crystal, symmetry, system, method, result
Mg2GaAl3O8, "Cm, No. 8", +2.4% axial strain along [010] at fixed cross-section, DFT (PBEsol), mean NN distance 1.916 Å; minimum distance from O to its nearest neighbors 1.776 Å; longest center-to-vertex distance in the O coordination polyhedron 2.061 Å
BaSrTi2Se6, "P4/mmm, No. 123", -, SevenNet-l3i5 (machine-learned potential), lowest q = 0 optical phonon frequency ν_opt (minus sign if imaginary) -85.01 1/cm